Calculated properties

AgCuTl2S4 (I-4) / LDA / computed electronic band gap: 0.00 eV
cubic ordered In0.75Ga0.25Sb (#215) / LDA / heat of formation: -0.09 eV per atom
orthorhombic TiLi4O4 (#63), -1% uniaxial strain along [001] / HSE03 (remark: doubtful: the step to a band edge, which was taken from another method's bands, may not hold here) / computed electronic band gap: 6.06 eV
orthorhombic FeIn2RbF10 (#51) / PBE+U / heat of formation: -2.84 eV per atom
monoclinic VCoPb2O6 (#12) / PBE+U / heat of formation: -1.68 eV per atom
BaAl2ZrO6 (R32) / PBE / computed lowest direct bandgap: 3.098 eV
trigonal CuPtCo (#156), +4.5% biaxial strain in the (0001) plane, other dimensions held / EAM (force field) / elastic strain energy: 58.37 meV per atom / mean in-plane normal stress in the tension-positive convention: 15.26 GPa
orthorhombic CsB2C6 (#38), +1.6% uniaxial strain along [010], other dimensions held / LDA / computed electronic band gap: 0.00 eV